- lone Ru adatom on the Si-alloyed Ta(110) surface, with Si in 25% of top-layer sites: transition-state theory on r2SCAN+rVV10 (remark: not checked against measurements; a lower route may have been missed; the added element's arrangement is assumed) per-path rate constant for hopping in the lowest-barrier direction at 25 °C 1.6e-14 s⁻¹, per-path rate constant for hopping in the lowest-barrier direction at 100 °C 3.3e-09 s⁻¹, per-path rate constant for hopping in the lowest-barrier direction at 250 °C 0.0037 s⁻¹, per-path rate constant for hopping in the lowest-barrier direction at 400 °C 8.3 s⁻¹
- individual Ir atom on the (10-10) surface of Ru: transition-state theory on r2SCAN+rVV10 with PBEsol's prefactor (remark: this method missed its lab check on barriers; the slab's magnetism may be an artefact) per-path rate constant for hopping in the lowest-barrier direction at 25 °C 410 s⁻¹, per-path rate constant for hopping in the lowest-barrier direction at 100 °C 49000 s⁻¹, per-path rate constant for hopping in the lowest-barrier direction at 250 °C 1.1e+07 s⁻¹, per-path rate constant for hopping in the lowest-barrier direction at 400 °C 2.3e+08 s⁻¹
- individual Ru adatom on Cu(100) in the presence of 0.25 ML of coadsorbed S: transition-state theory on r2SCAN+rVV10 (remark: not checked against measurements; functionals disagree on its spin; the added element's arrangement is assumed) per-path rate constant for hopping in the lowest-barrier direction at 25 °C 2.1e-07 s⁻¹, per-path rate constant for hopping in the lowest-barrier direction at 100 °C 0.0017 s⁻¹, per-path rate constant for hopping in the lowest-barrier direction at 250 °C 47 s⁻¹, per-path rate constant for hopping in the lowest-barrier direction at 400 °C 14000 s⁻¹
- lone Ru adatom on the Ni-alloyed Mo(110) surface, with Ni in 25% of top-layer sites: transition-state theory on r2SCAN+rVV10 (remark: not checked against measurements; the program warned about an electronic state; the added element's arrangement is assumed) per-path rate constant for hopping in the lowest-barrier direction at 25 °C 0.081 s⁻¹, per-path rate constant for hopping in the lowest-barrier direction at 100 °C 41 s⁻¹, per-path rate constant for hopping in the lowest-barrier direction at 250 °C 49000 s⁻¹, per-path rate constant for hopping in the lowest-barrier direction at 400 °C 2.5e+06 s⁻¹
- lone Cu adatom on the Pb-alloyed W(110) surface, with Pb in 25% of top-layer sites: transition-state theory on r2SCAN+rVV10 (remark: not checked against measurements; the added element's arrangement is assumed) per-path rate constant for hopping in the lowest-barrier direction at 25 °C 0.0071 s⁻¹, per-path rate constant for hopping in the lowest-barrier direction at 100 °C 7.5 s⁻¹, per-path rate constant for hopping in the lowest-barrier direction at 250 °C 21000 s⁻¹, per-path rate constant for hopping in the lowest-barrier direction at 400 °C 1.7e+06 s⁻¹
- individual Ag atom on the (0001) surface of Co: transition-state theory on RPBE (remark: the same calculation in r2SCAN+rVV10 missed its lab check on barriers; only a scale, as the barrier is under 3 kT) per-path rate constant for hopping in the lowest-barrier direction at 25 °C 2.4e+11 s⁻¹, per-path rate constant for hopping in the lowest-barrier direction at 100 °C 3.2e+11 s⁻¹, per-path rate constant for hopping in the lowest-barrier direction at 250 °C 4.3e+11 s⁻¹, per-path rate constant for hopping in the lowest-barrier direction at 400 °C 5.2e+11 s⁻¹
- single iridium adatom on a pseudomorphic ruthenium monolayer on iridium (111): transition-state theory on r2SCAN+rVV10 (remark: not checked against measurements; the program warned about an electronic state; the added element's arrangement is assumed) per-path rate constant for hopping in the lowest-barrier direction at 25 °C 1100 s⁻¹, per-path rate constant for hopping in the lowest-barrier direction at 100 °C 84000 s⁻¹, per-path rate constant for hopping in the lowest-barrier direction at 250 °C 1.2e+07 s⁻¹, per-path rate constant for hopping in the lowest-barrier direction at 400 °C 1.8e+08 s⁻¹
- single Rh adatom on a pseudomorphic Cu overlayer two atomic layers thick on Rh(111): transition-state theory on PBEsol (remark: not checked against measurements; the added element's arrangement is assumed; the prefactor is assumed, and may be tenfold off) per-path rate constant for hopping in the lowest-barrier direction at 25 °C 8.3e+10 s⁻¹, per-path rate constant for hopping in the lowest-barrier direction at 100 °C 2.5e+11 s⁻¹
- individual C atom on the (111) surface of Al: transition-state theory on PBEsol (remark: the same calculation in r2SCAN+rVV10 missed its lab check on barriers; the prefactor is assumed, and may be tenfold off) per-path rate constant for hopping in the lowest-barrier direction at 25 °C 500 s⁻¹, per-path rate constant for hopping in the lowest-barrier direction at 100 °C 67000 s⁻¹, per-path rate constant for hopping in the lowest-barrier direction at 250 °C 1.9e+07 s⁻¹, per-path rate constant for hopping in the lowest-barrier direction at 400 °C 4.8e+08 s⁻¹